W substituting for Sc at the Σ3 (112)[1-10] symmetric tilt grain boundary in L12 Al3Sc, substituting for Sc 0.9 Å from the boundary plane, one solute atom per 1.64 nm² | r²SCAN (remark: not checked against measurements) | energy change on moving the solute from a substitutional site in bulk Al$_3$Sc to the segregation site: -0.54 eV
Cu incorporated on an interfacial Al lattice site in a commensurate Al$_3$Sc(111)/Ru(0001) heterostructure, on the most compressed Al site, 1 solute/0.87 nm², 3:13 surface cells, twisted by 16.1°, Ru strained by 2.7% and 2.7% in plane | r²SCAN (remark: not checked against measurements; an idealized interface, with no sites tried inside the Ru) | energy change on moving the solute from a substitutional site in bulk Al$_3$Sc to the segregation site: 0.37 eV